{"compound": "rhombohedral SrAsH", "space_group": "R3m", "system": "+0.75% biaxial strain in the (0001) plane", "method": "vdW-DF-cx", "effective mass of electrons [m₀]": 0.34}
{"compound": "rhombohedral MgAlInPbO₆", "space_group": "R3", "method": "MVS", "effective mass of electrons [m₀]": 0.29}
{"compound": "monoclinic LiFeBr₂I₂", "space_group": "C2", "system": "-1.5% biaxial strain in the (001) plane", "method": "HSE06", "effective mass of electrons [m₀]": 7.55}
{"compound": "tetragonal K₂CdSiS₄", "space_group": "I4̄2m", "method": "r²SCAN", "effective mass of electrons [m₀]": 0.30}
{"compound": "monoclinic Ge₂H₄O₂SSe", "space_group": "Pc", "method": "r²SCAN+rVV10", "effective mass of electrons [m₀]": 0.73}
{"compound": "triclinic C₄Br₄S₃", "space_group": "P1̄", "system": "+0.75% biaxial strain in the (010) plane", "method": "HSE06+D3", "remark": "doubtful", "effective mass of electrons [m₀]": 1.89}
{"compound": "hexagonal LiGaC", "space_group": "P6₃/mmc", "method": "LDA", "effective mass of electrons [m₀]": 0.26}
{"compound": "Pb2BiTaO6", "space_group": "C2/m", "system": "-3% biaxial strain in the (100) plane", "method": "rev-vdW-DF2", "remark": "doubtful", "effective mass of electrons [m₀]": 0.50}
{"compound": "monoclinic GaAl₄BP₆", "space_group": "Cm", "method": "HSE06", "effective mass of electrons [m₀]": 0.36}
{"compound": "tetragonal carbon diselenide", "space_group": "P4₂/mnm", "system": "at 1 GPa", "method": "optB86b-vdW", "remark": "doubtful", "effective mass of electrons [m₀]": 1.05}
{"compound": "C14H18Br2At2N2", "space_group": "P-1", "system": "+1.5% uniaxial strain along [100], other dimensions held", "method": "PBEsol", "remark": "doubtful", "effective mass of electrons [m₀]": 3.42}
{"compound": "orpiment (arsenic trisulfide)", "space_group": "P2₁/c", "system": "-3.6% uniaxial strain along [001], other dimensions held", "method": "r²SCAN+D3(BJ)", "effective mass of electrons [m₀]": 1.04}